Simulation summary

AlAsS4 (No. 16); r²SCAN+rVV10 shifted to the HSE06 gap; onset of direct absorption at 1 per μm: 3.21 eV; theoretical onset above band gap: 0.24 eV; onset of direct absorption at 10 per μm: 3.71 eV; direct absorption at 589 nm: 0.00 per μm; efficiency of an ideal solar cell 0.5 μm thick by direct absorption: 2.6 %
cerium yttrium nitride CeY4N5 (No. 87); r2SCAN meta-GGA; nearest neighbours (Y–N): 2.44 Å; nearest neighbours (Ce–N): 2.46 Å